First-principles data

Crystal  Symmetry  Case  Functional  Remark  Result  observed
BeAs  I4/mmm  -  r²SCAN  -  net spin moment 0.00 μ_B/atom  -
InZnCsAs2  I-4m2  -  HSE06+D3  -  net spin moment 0.00 μ_B/atom  -
ScCdCuTl2Te4  P3m1  -  r²SCAN  -  D_calc 6.71 g cm⁻³; ΔE vs. competing phases 36 meV/atom; cohesive energy of the solid 3.12 eV atom⁻¹  -
Pd4NiO5  P4_2/m  temperature: 300  Boltzmann equation in r2SCAN+U  without scattering by spins  isotropically averaged lattice contribution to the thermal conductivity at 300 K (DFT+U, r2SCAN functional) 46.2 W m⁻¹ K⁻¹; minimum over directions of the lattice thermal conductivity κl at 300 K from Boltzmann transport using r2SCAN with a Hubbard U correction 43.05 W m⁻¹ K⁻¹; lattice thermal conductivity anisotropy κ_max/κ_min at 300 K (r2SCAN+U, BTE) 1.22  -
RhBO3  R-3c  -  r2SCAN, at 300 K with vibrations  -  mean atomic volume at T = 300 K (r²SCAN, lattice vibrations included) 9.10 A^3/atom  -
W2Hf2Ba5O15  P-3m1  -  r²SCAN  -  formation energy from the elements -3.23 eV atom⁻¹  -
CsCl-type AgMg  -  -  r²SCAN  -  D_calc 6.09 g cm⁻³; ΔE vs. competing phases -29 meV/atom; cohesive energy of the solid 2.50 eV atom⁻¹; density of states at the Fermi level 0.27 per eV per atom  density = 6.111 g/cm³ (beta', single crystal, 77 K)
CuAuGa2Te4  Pc  -  r²SCAN  -  net spin moment 0.00 μ_B/atom  -
KCa3GaAl2Ge3O14  Cm  -  r2SCAN+rVV10  -  rigidity modulus 44 GPa; E-modulus 113 GPa  -
Tm3O4F  R-3m  (0001) face  r²SCAN  4f levels left out  valence band maximum below the vacuum level 6.65 eV  -
Rh2SrSb2  P4/nmm  (100) face  r²SCAN  -  specific surface energy 0.75 J m-2  -
FeCa6N5  P6_3/mcm  -  HSE06  -  calculated band-gap energy 1.44 eV  -
Ni4CuO5  C2/m  -  r2SCAN+U  -  cell volume per atom 9.2 A^3/atom  -
Pt3TeSe2  P-3m1  -  rev-vdW-DF2  -  formation energy from the elements -0.27 eV atom⁻¹  -
HgCdZn  Ama2  -  r2SCAN+rVV10  -  cell volume per atom 19.8 A^3/atom  -
Sc3Cu2AgTeSe5  P31m  -  HSE06  -  calculated min. direct gap 2.21 eV  -
Sr4As2O  I4/mmm  -  HSE06  -  calculated band-gap energy 1.83 eV  -
1T-titanium diselenide  P-3m1  -  r2SCAN+D4  -  net spin moment 0.00 μ_B/atom  -
Fr2Si4O9  C2/m  -  r²SCAN  -  rigidity modulus 20 GPa; E-modulus 48 GPa  -
C14 Laves phase ScTc2  P63/mmc  -  r2SCAN with the coupling to phonons  -  r2SCAN Sommerfeld coefficient 20.43 mJ/(mol K²)  -
FeCo10B3  Fm-3m  -  r²SCAN  -  rigidity modulus 85 GPa; E-modulus 226 GPa  -
rhombohedral bismuth ferrite  -  -  r2SCAN+U+rVV10, with HSE06's ε∞  -  εs 44.3  static permittivity = 100 (approximate value, epsilon33)
Zn3Au2  P-3m1  (02-21) face  r2SCAN+rVV10  -  specific surface energy 1.14 J m-2  -
BiAu3La3Sb3  C2  -  derived from AMSET without the carriers' screening of phonons (r2SCAN's bands fitted to HSE06's, with spin-orbit coupling), and from the phonons' Boltzmann equation (r2SCAN)  -  peak p-type ZT at 900 K with the lattice thermal conductivity scaled from 300 K 2.53  -